{"formula": "α-Al2O3", "sg": "R-3c", "case": "Ca on Al's site next to Cl on O's site, charge +1, spin 1/2, about C1 symmetry, nucleus: O with 4 Al at 1.84 to 1.98 Å, 2.76 Å from the atom with the most spin", "xc": "HSE06", "¹⁷O A_iso [MHz]": -3.92, "uniaxial hyperfine constant b of the oxygen-17 nucleus (A∥ = a + 2b) [MHz]": -4.34, "¹⁷O nuclear quadrupole coupling e²Qq/h [MHz]": 2.24, "quadrupolar asymmetry parameter ηQ": 0.58, "∫(ρ↑ − ρ↓) dV over the atom's Voronoi cell [electrons]": 0.023, "spin-up minus spin-down s occupation in the atom's PAW sphere [electrons]": 0.001}
{"formula": "monoclinic ZrO2", "sg": "P21/c", "case": "Ge on Zr's site next to Nb on Zr's site, charge -2, spin 1/2, about C1 symmetry, nucleus: O with 1 Nb at 2.02 Å and 2 Zr at 2.11 to 2.16 Å, 2.02 Å from the atom with the most spin", "xc": "DD-PBE0 on HSE06 geometries", "¹⁷O A_iso [MHz]": 3.30, "uniaxial hyperfine constant b of the oxygen-17 nucleus (A∥ = a + 2b) [MHz]": -3.92, "∫(ρ↑ − ρ↓) dV over the atom's Voronoi cell [electrons]": 0.032}
{"formula": "monoclinic hafnium(IV) oxide", "case": "Ir dopant on a Hf site (Ir_Hf), charge +2, spin 3/2, about C1 symmetry, nucleus: O with 1 Ir at 1.88 Å and 2 Hf at 2.29 to 2.33 Å, 1.88 Å from the atom with the most spin", "xc": "PBEsol on HSE06 geometries", "remark": "the ground state is unsure", "¹⁷O A_iso [MHz]": -4.40, "uniaxial hyperfine constant b of the oxygen-17 nucleus (A∥ = a + 2b) [MHz]": -8.64, "¹⁷O nuclear quadrupole coupling e²Qq/h [MHz]": -4.77, "∫(ρ↑ − ρ↓) dV over the atom's Voronoi cell [electrons]": 0.352}